β-MoB<sub>2</sub>, Pb replacing Mo, on 1 of 8 sublattice sites / mBEEF (remark: doubtful: it includes the strain energy of another functional's geometry) / energy of substitution 7.07 eV
Y<sub>3</sub>Cu<sub>3</sub>Sb<sub>4</sub> [I-43d], Bi replacing Sb, on 1 of 16 sublattice sites / PET-MAD-S 1.6 (machine-learned potential) / energy of substitution 0.68 eV